Simulation summary

| crystal | case | method | remark | transition-state energy (relative to the separated reactants) [eV] | activation barrier (from the adsorbed state) [eV] |
|---|---|---|---|---|---|
| amorphous HfO$_2$ with 6.7 OH per 100 Å² of surface | reaction Hf(NMe2)4 → HfC8H24N4(H)* (in which the surface's O-H bond parts, with what it took from the surface in brackets; Hf(NMe2)4 = tetrakis(dimethylamido)hafnium) at a full inhibitor layer of benzoic acid (bound by PhCOOH + OH* → C7H5O2* + H2O; 5.0 per nm²), surface cell area 1.19 nm² | HSE06-D3(BJ)//r2SCAN+rVV10 | not checked against measurements; a surface atom is drawn up, over an unknown barrier; from a constrained structure, not a true saddle; one patch of a glass that a learned potential made | 3.29 | 4.08 |